reaction Si2Cl6* → 2 SiCl3* on Si-terminated PtSi(011) (axes b < a < c) precovered with 17.7 Pt per nm², in-plane cell area 1.58 nm² by harmonic transition-state theory on RPBE//rev-vdW-DF2 (remark: a lower path, on which other bonds change too, may exist; only an estimate, as no saddle converged; may be too fast, as any rise to the separated fragments isn't counted) => log10 of the reaction probability per incident gas molecule at 300 °C -17.7
Ga1 In1 O4 Zn1 (R3m), Cr_{Ga}, ordered cell, 1 × 10²⁰ defects per cm³, each with charge +1 and 2 unpaired electrons, no phonon scattering by free carriers by HSE06 (partly with r2SCAN force constants) + T-matrix and Boltzmann transport (remark: the same calculation in r2SCAN missed its lab check on dopants that give free carriers; the defect's scattering is probably a little low; leaves out scattering by the defect's spin or reorientation; the real, disordered material conducts heat much less well) => phonon thermal conductivity parallel to the c-axis at room temperature 17.4 W/(m K)
amorphous In-Ga-Zn-O (In:Ga:Zn = 1:1:2), O atom (bonded to 1 In and 2 Ga; 3.48 Å from the defect) at an O vacancy (charge 0; the missing O was bonded to 2 Ga and 1 Zn; nearest metals Zn at 1.5 Å, Ga at 1.8 Å, Ga at 2.1 Å, Zn at 3.1 Å and Zn at 3.3 Å) by HSE06 on r2SCAN geometries (remark: such values missed their lab check; a learned potential made the glass; includes a lasting rearrangement of the glass) => ¹⁷O NMR quadrupolar coupling parameter C_Q 5.75 MHz
Ti2AlC (P63/mmc), Pt on C's site by PBEsol on r2SCAN geometries (remark: not checked against measurements) => defect formation energy of dissolved Pt, carbon chemical potential from diamond, Pt from its bulk 5.21 eV
monoclinic HfO2 (P2_1/c), Al_{Hf}-Al_{Hf} pair, charge -1, spin 1/2, about C1 symmetry, nucleus: Hf with 7 O at 2.09 to 2.24 Å, 3.38 Å from the atom with the most spin by r2SCAN on HSE06 geometries (remark: this charge is never the stable one) => integrated spin magnetization in the atom's Voronoi volume -0.003 electrons
reaction Rh(MeCp)(chd)* → Rh(cyclo[CH2CHCHCHCHCH])(MeCp)* + H* on Rh(211) precovered with 7.3 CO per nm², 1.78 nm² cell, chd: 1,3-cyclohexadiene by harmonic transition-state theory on RPBE//rev-vdW-DF2 (remark: the barrier may be too low, as DFT didn't follow the whole path; may be too fast, as any rise to the separated fragments isn't counted) => log₁₀ of the reaction probability per gas-surface collision at 300 °C, without blocking by the layer -21.3
Si2H6* → 2 SiH3* on Si-terminated NbSi2(10-12) with 6.5 nm⁻² of preadsorbed Br, in-plane cell area 1.53 nm² by optB88-vdW//rev-vdW-DF2 (remark: not checked against measurements; the surface itself rearranges; an adsorbed state may be short-lived) => reaction energy with each species adsorbed separately 0.06 eV
SiH3(NMe2) adsorbed on α-cristobalite SiO2(101) with 4.9 OCH3 per nm², associative (non-dissociative) adsorption at 0.61 nm⁻² by r2SCAN+rVV10 (remark: at best metastable, as a reacted form is lower in r2SCAN+rVV10) => Q_Bader(adsorbate), net 0.02 e, shift in the local vacuum level above the surface upon adsorption 0.09 eV
Ge (Fd-3m), Ag substituting for Ge at the 90° Shockley partial, Burgers vector 1/6⟨112⟩, line along ⟨110⟩, glide plane (111), core structure: glide set, with the single-period reconstruction, one defect per 16.1 Å of line by HSE06 on r2SCAN geometries (remark: not checked against measurements; an electronic state is unsure) => stable q (core site, E_F − E_V = E_g/2) -1 e, most stable charge state in the bulk with the Fermi level at mid-gap -1 e, charge transition level ε(0/-1) at the dislocation core, relative to the bulk VBM 0.25 eV, charge transition level ε(+1/0) in the bulk, relative to the VBM 0.10 eV, charge transition level ε(0/-1) in the bulk, relative to the VBM 0.21 eV, charge transition level ε(-1/-2) in the bulk, relative to the VBM 0.53 eV
bare (111)-oriented iridium surface, ordered monolayer of the alcohol C10H5F17O (R-OH → RO* + ½ H2, R = 1H,1H,2H,2H-perfluorodecyl), grafting density 2.24 molecules/nm², 1 per simulation cell by rev-vdW-DF2 => total number of gauche linkages in the tails 0 per cell, mean number of adsorbate–substrate bonds 1 per molecule, molecule–substrate bond length d(O–Ir) 1.99 Å
breaking of the germanium-germanium bond in GeH2(OH)-GeH3 (a molecular model of germanium) by the NH2O⁻ ion in water, with 3 extra explicit water molecules and 1 M etchant, via an associative route by ωB97M-V/SMD//B3LYP-D4 (remark: this method missed its lab check; ωB97M-V's barriers for Ge and SiGe are far above those from measured etch rates) => gas-phase electronic term ΔE‡_gas of the Gibbs energy of activation at 25 °C -36.8 kJ mol⁻¹, contribution of implicit solvation to the free energy of activation at 25 °C 68.1 kJ mol⁻¹, ΔZPE‡ at 25 °C -5.1 kJ mol⁻¹, thermal enthalpy contribution to the Gibbs free energy of activation at 25 °C 1.1 kJ mol⁻¹, −TΔ‡S (25 °C) 48.5 kJ mol⁻¹
oxygen vacancy near the a-HfO2/a-Al2O3 interface, 0.1 Å into the a-Al2O3 from interface 1 by TASK (remark: one site in one model; the defect moves or rebonds away from this site; a lower structure may be missing; the same calculation in HSE06 missed its lab check) => (+2/-1) charge transition level above the VBM of amorphous HfO2 4.59 eV
amorphous In-Ga-Zn-O (In:Ga:Zn = 5:1:3), In atom (with a share of the trapped electrons; neighbours O at 2.13, 2.18 and 2.29 Å; nearest metal Zn at 2.63 Å; 2.85 Å from the defect) at interstitial H (charge -1; as a hydroxyl; nearest metals Ga at 2.3 Å, Zn at 2.4 Å, In at 2.7 Å, Zn at 2.8 Å and In at 2.9 Å) by LAK ΔSCF on r2SCAN geometries (remark: not checked against measurements; a learned potential made the glass; it may ionize in a larger cell; metals trap two of the electrons, and in HSE06 such forms are almost never as stable as charge +1; includes a lasting rearrangement of the glass; without the cell's charged background, about 0.2 eV higher per unit of positive charge) => In 3d core-level binding energy shift relative to the In average in the defect-free film -0.77 eV
hexagonal 4H-SiC(0001) with one OH per top-layer Si, ordered monolayer of the silanetriol C6H8O3Si (O-H* + R-Si(OH)3 → O-Si(OH)2R* + H2O, R = phenyl) by optB88-vdW on rev-vdW-DF2 geometries (remark: not checked against measurements; on the hexagonally stacked one of this polytype's two terraces; the silanes aren't cross-linked; a small difference, which magnifies errors) => grafting energy per additional molecule between grafting densities of 3.49 and 4.07 nm⁻² (negative = favourable) 0.9 eV, grafting energy per additional molecule between grafting densities of 4.07 and 4.88 nm⁻² (negative = favourable) 3.4 eV
O vacancy with added NH near the interface of SiO2 on relaxed Si0.25Ge0.75(001), 0.0 Å into the a-SiO2 from interface 1 by r2SCAN (remark: one site in one model; one charge is only metastable; the passivant doesn't stay bonded at the defect; its rebonding leaves an atom further out short of a bond; the same calculation in HSE06 missed its lab check) => (0/-1) charge transition level above the VBM of Si0.25Ge0.75 2.50 eV, (0/-2) charge transition level above the VBM of Si0.25Ge0.75 1.36 eV
atomic I adsorbed on Ru(0001) precovered with 1.3 dmbd per nm², 1.59 nm² cell, dmbd: 2,3-dimethylbutadiene by optB88-vdW//rev-vdW-DF2 (remark: the same calculation in rev-vdW-DF2 missed its lab check on clean surfaces) => adsorption energy, with more negative values meaning stronger binding -3.51 eV
anatase TiO2(101) fluorinated to 10.3 F per nm², reaction Ti* + F* + H(Me2amd)(g) → Ti(Me2amd)* + HF(g) (Me2amd = N,N'-dimethylacetamidinate) at a top Ti atom (originally bonded to 4 O and 2 F), surface area of 1.16 nm² per cell by RPBE//r2SCAN+rVV10 (remark: not checked against measurements) => reaction energy of the ligand's uptake 1.17 eV
reaction Ni(dmap)2* → Ni(dmap)* + dmap* on Ni/Si-terminated NiSi(111) precovered with 1.3 dmap per nm², 1.54 nm² cell, dmap: 1-dimethylamino-2-propoxide by harmonic transition-state theory on rev-vdW-DF2 (remark: this method missed its lab check on clean surfaces' barriers; an earlier saddle may be higher; may be too fast, as any rise to the separated fragments isn't counted) => log10 of the rate constant of the forward reaction in s⁻¹ at 200 °C 7.7, log10 of the rate constant of the forward reaction in s⁻¹ at 300 °C 8.5, log10 of the rate constant of the forward reaction in s⁻¹ at 400 °C 9.1, log₁₀ of the reaction probability per gas-surface collision at 300 °C, without blocking by the layer 0.0
the reaction Al(CH3CH(CH2)CH3)3Cl* → Al(CH3CH(CH2)CH3)3* + Cl* on Al/Ir-terminated IrAl(110) by r2SCAN+rVV10//rev-vdW-DF2 (remark: the same calculation in rev-vdW-DF2 missed its lab check; a bond is so stretched that an adsorbate may be little more than its pieces; the saddle has no imaginary mode on a rigid slab; the barrier may be too low, as DFT didn't follow the whole path) => forward barrier E_a,fwd, referenced to the adsorbed reactant 0.59 eV
MoCl5* on Al-precovered Mo(321), 5.4 Al nm⁻², in-plane cell area 1.11 nm² by rev-vdW-DF2 (remark: it may split as it lands) => adsorbate net charge from Bader charge analysis -2.33 e, change in surface work function after adsorption 0.85 eV, largest harmonic frequency of the adsorbed species 311 1/cm
HF2⁻ attack on cluster-modeled low-k organosilicate (Si(CH3)(OH)2-OSiH3) in water with Si-O bond rupture, with 2 extra explicit water molecules and 1 M etchant, via an associative route by PBE0-D3(BJ)/SMD//B3LYP-D4 (remark: this method missed its lab check) => overall free-energy barrier ΔG‡ (25 °C, largest climb from the reactants or any earlier minimum) 59.9 kJ mol⁻¹, log10 of the Eyring rate constant per bond (s⁻¹) at 25 °C and 1 M etchant 2.3
Al(C2H5)2(dmap) adsorbed on Al/Cu-terminated η2-CuAl(001) (axes b < c < a), dmap: 1-dimethylamino-2-propoxide by optB88-vdW//rev-vdW-DF2 (remark: the same calculation in rev-vdW-DF2 missed its lab check) => adsorption energy, with more negative values meaning stronger binding -2.23 eV, formation energy referenced to solid Al and gas-phase CH4, H2O, NH3 and H2 3.23 eV
bare, unpassivated (001) surface of the C54 polymorph of TiSi2, surface Ti atom (bonded to 8 Si, and to N and Zr of the adsorbate; 0.2 Å above the adsorbate-free surface's top heavy atom) beside reacted ZrCp(NMe2)3 (split into C9H17N2Zr (on Si and Ti) and C2H6N (on Ti)), coverage = 0.64/nm2 by PBEsol ΔSCF on r2SCAN+rVV10 geometries (remark: its lab check passed, but had no case like this; the thin slab distorts; the surface is metastable, as it has a lower form; other products may be lower) => Ti 2p3/2 CLS relative to the substrate component 0.85 eV
Sn_i in amorphous Ta2O5, net charge +3, Fermi energy at midgap, cell average over ground-state sites by PBEsol on r2SCAN geometries (remark: not checked against measurements; a learned potential made the glass; the glass settled further in some cells) => E_sol vs. bulk Sn -0.24 eV, solution energy relative to an isolated Sn atom -3.80 eV
gas-phase reaction Hf(MeCp)2(CH3)2 + Si(OH)(NH2)3 → Hf(OSi(NH2)3)(MeCp)2(CH3) + CH4, second reactant: a molecular model of a silanol on nitride; surface modeled: silicon nitride by ωB97M-V//ωB97X-D3(BJ) (remark: not checked against measurements) => ΔH‡(298 K) relative to separated reactants on the singlet surface 8.5 kJ mol⁻¹
diffusion of the interstitial H along the (103)[010] symmetric tilt grain boundary in C11b MoSi2 by PBEsol (remark: not checked against measurements) => migration energy barrier in the [010] direction 0.32 eV, migration energy barrier in the [-301] direction 0.80 eV, lowest activation energy for migration along the boundary minus that in the bulk -0.11 eV, migration barrier in the easiest direction minus the bulk's, plus the segregation energy -0.06 eV
molybdenite (MoS2) (P6_3/mmc), Cu_{i} by HSE06 (remark: a lower state may be missing; less sure for a partly filled d or f shell; this method missed its lab check) => (+/0) defect level below the bottom of the conduction band 0.11 eV
interstitial Ti atom close to the interface between SiO2 and Si(001) (model no. 2), 1.0 Å into the Si from interface 1, bonded to 3 O + 1 Si at charge +2, bonded to 3 O + 1 Si at charge -1 by HISS (remark: one site in one model; one charge is only metastable) => E(+1/0) − E_V, with E_V of Si 1.53 eV
aqueous conversion of [Mo(C2H5O7P2)(OH)(H2O)3]⁻ (octahedral, quartet, ligand bound by 2 phosphoryl O, protonated at alcohol O and phosphoryl O) to [Mo(C2H4O7P2)(H2O)3]⁻ (octahedral, quartet, ligand bound by 1 alcohol O and 2 phosphoryl O, protonated at phosphoryl O), balanced by liquid water; ligand, in any protonation state: 1-hydroxyethane-1,1-diphosphonate by r2SCAN-D4/SMD//B3LYP-D4 with no outer waters (remark: not checked against measurements) => ΔG°(25 °C) 10.1 kJ mol⁻¹
bare (110)-oriented copper surface, ordered monolayer of the phosphonic acid C10H6F17O3P (R-PO(OH)2 → RPO3H* + ½ H2, R = 1H,1H,2H,2H-perfluorodecyl), grafting density 3.19 molecules/nm², 2 per simulation cell by optB88-vdW on rev-vdW-DF2 geometries (remark: not checked against measurements; a thicker slab binds a little more weakly) => average reaction energy per adsorbate (uncoated surface and gas as reference, negative = favourable) -3.12 eV
decomposition of RhCl(CO)2* to Rh(CO)2* + Cl* over Al/Rh-terminated RhAl(110) in the presence of coadsorbed CH3 (5.9 nm⁻²), in-plane cell area 1.01 nm² by harmonic transition-state theory on RPBE//rev-vdW-DF2 (remark: any barrier to entering the layer is left out; no saddle, as the path falls straight to the products; may be too fast, as any rise to the separated fragments isn't counted) => log₁₀ of the reaction probability per gas-surface collision at 300 °C, without blocking by the layer -0.5
atomic boron occupying a subsurface interstice of silicon/titanium-terminated TiSi(210), axes b < c < a, 1.0 B atoms/nm², most stable site up to 2.15 Å deep by BEEF-vdW on rescaled rev-vdW-DF2 geometries (remark: the same calculation in rev-vdW-DF2 missed its lab check on pure metals; run without spin, though it may be magnetic; a host atom moved far off its site) => energy of absorption per B atom from BH3 gas with release of 3/2 H2 gas (negative if exothermic) -0.88 eV, energy with respect to surface-adsorbed B -1.58 eV